crystal & space group & functional & mixing enthalpy with respect to R3m Bi2Te3 and R3m Bi2Se3 [meV atom⁻¹] \\
\hline
Bi2TeSe2 & Cm, #8 & SCAN+rVV10 & -3.293 \\